Computed values

Crystal, Symmetry, System, Functional, Remark, Result
Mo3IrAgAl3, P3m1, -, HSE, "doubtful: the average over energy may be far from the value at the Fermi level itself, and can even change the other way", D(E) averaged from about 0.2 eV below to about 0.2 eV above EF 0.337 states/eV per atom
HfZrNbTe6, "P3m1, no. 156", "(0001) in-plane biaxial strain of +1.6%, no out-of-plane cell relaxation", r2SCAN+rVV10, -, average nearest-neighbor distance ⟨dNN⟩ 2.875 Å; minimum first-shell distance around Zr 2.898 Å; longest Zr–X distance (X = first-shell neighbor) 2.899 Å
BaZnOTe, "P3m1, no. 156", -, HISS+SOC, -, bulk modulus B 49 GPa
Pb2Cd2S3Te, Pm, -, MACE-MPA-0 (machine-learned potential), -, atomic volume 32 Å³/atom